Calculated properties

formula; space group; case; theory; remark; result
MgSnFeF6; C2; (100) surface, 7.9 Å film; PBEsol+DMFT; -; "maximum long-time d-shell magnetic moment in the paramagnetic phase 3.919 μ_B; largest instantaneous d-shell magnetic moment 3.929 μ_B"
α-LiBi(110) slab; -; thickness t = 7.1 Å; r²SCAN+SOC; -; DOS within ~0.2 eV of E_F 0.482 states/eV per atom
BiTeS2O; P4/nmm; -; LAK; -; DOS within ~0.4 eV of E_F 0.156 states/eV per atom
SrV2P4O14; P-1; -; r²SCAN; -; largest single-site spin moment (m_max) 1.651 μ_B
TiRuRhZn; P4mm; -; LDA; -; "DOS within ~0.2 eV of E_F 0.547 states/eV per atom; average band velocity magnitude at E_F 3.877 10⁵ m/s"
titanium monoantimonide (TiSb); No. 198; -; LDA; -; DOS within ~0.4 eV of E_F 0.649 states/eV per atom
AgIn5; -; (010)-oriented film, thickness t ≈ 13 Å; PBEsol; -; "a-axis lattice constant 4.525 Å; b-axis length 4.529 Å; mean NN distance 3.153 Å; geometric thickness (center to center of the outermost atoms) 11.44 Å"
hafnium trisulfide (HfS3); No. 11; In-for-S substitution (In_{S}) (site 3 of 3), 1 in every 24 substituted; rVV10; doubtful; "total magnetization of the cell 0.333 μ_B; largest single-site spin moment (m_max) 0.054 μ_B"
WPt12; No. 204; neutral missing Pt atom (V_{Pt}), calculated in a cell of 26 atoms; WC; -; DOS within ~0.4 eV of E_F 1.093 states/eV per atom
KAgO2; No. 63; -; r²SCAN; -; "density 3.985 g/cm3; mean NN distance 2.166 Å; a-axis lattice constant 4.146 Å; b-axis length 12.15 Å; cell length c 5.920 Å; mean separation ⟨d⟩ between potassium and its 6 closest neighbors 2.750 Å"
RuPtZnAl; F-43m; -; PBEsol; -; "elastic stiffness coefficient c44 121.6 GPa; polycrystalline Poisson's ratio ν (Hill average) 0.291; polycrystalline P-wave velocity 5.447 km/s; shear sound speed (polycrystalline) 2.957 km/s; elastic Debye temperature θ_D 412.9 K"
La8Ir3Te4Se; No. 166; neutral Se-on-Ir antisite (Se_{Ir}), 32-site supercell, all Δμ = 0 relative to the elemental phases; r²SCAN+rVV10+SOC; doubtful: it includes the strain energy of another functional's geometry; ΔE_f -3.52 eV
MgScNi(110) slab; No. 123; thickness t = 6.7 Å; SevenNet-0 (machine-learned potential); -; E_surf 1.03 J m⁻²
Ti2MnRh2CoAl2; No. 115; Ni-for-Co substitution (Ni_{Co}), 1 in every 4 substituted; r²SCAN; -; "a-axis lattice constant 4.197 Å; cell length c 5.970 Å; average bond length at the dopant site (8 nearest neighbors) 2.598 Å; atomic volume change ΔΩ/Ω_0 0.252 %"
CaLa2Ru(100) slab; No. 12; thickness t = 12.6 Å; HSE06; -; DOS within ~0.2 eV of E_F 0.514 states/eV per atom
NbNiSn; No. 216; -; MS1; -; DOS within ~0.4 eV of E_F 1.057 states/eV per atom
HfSn3S5Se3; No. 6; isolated sheet, thickness of 2 layers; rVV10; doubtful: the gap is so narrow that the bands may be inverted; directional harmonic mean hole mass ⟨1/m_h*⟩⁻¹ 0.318 m₀
YTlGeBr6; -; (11-20)-oriented film, approximately 14 Å thick, indexed in the unit cell of the ordered structure; PBEsol; -; calculated E_g 3.20 eV
La8As3P3N; No. 166; S-for-P substitution (S_{P}), 1 in every 6 substituted; r²SCAN; -; "a-axis lattice constant 8.499 Å; cell length c 20.95 Å; average bond length at the dopant site (6 nearest neighbors) 3.009 Å; atomic volume change ΔΩ/Ω_0 -0.546 %"
Au4GeP10; No. 160; -; r²SCAN; -; "a-axis lattice constant 7.341 Å; cell length c 18.24 Å"
RbAlSbH; No. 160; neutral missing Sb atom (V_{Sb}), calculated in a cell of 32 atoms; r²SCAN; -; "average nearest-neighbor outward relaxation at the defect site -0.127 Å; maximum host-atom displacement 0.145 Å"
copper niobate (CuNb2O6); No. 2; (100) surface, thickness t = 14.6 Å; r²SCAN; not the ground state; valence band maximum below the vacuum level 6.22 eV
In3Ga3As4Sb2; No. 25; Si-for-Sb substitution (Si_{Sb}) (next to 4 In), 1 in every 4 substituted; HSE06; -; substitutional energy 1.11 eV
Y3Au2Al; No. 123; neutral missing Al atom (V_{Al}), calculated in a cell of 24 atoms; r²SCAN; -; "average nearest-neighbor outward relaxation at the defect site -0.039 Å; maximum host-atom displacement 0.039 Å"